Simulation summary

Al₃GaInP₅ in #44, ε_biax = +0.5% in the (001) plane
functional: optB88-vdW
calculated E_g (direct): 1.655 eV

wolframite-type TaScO₄ in #13
functional: HSE12s+SOC
calculated E_g (direct): 6.199 eV